compound, space group, functional, result
RbCdScTe3, R3m, r²SCAN, total (electronic + ionic) dielectric constant 12.8
As2O3, Cc, r2SCAN+rVV10, net spin moment 0.00 Bohr magnetons per atom
monoclinic KHoTi2O6, C2/m, r²SCAN, density 5.76 g/cc; formation energy with respect to competing phases 20 meV/atom
CsHgBr3, Pmm2, r2SCAN+rVV10, net spin moment 0.00 Bohr magnetons per atom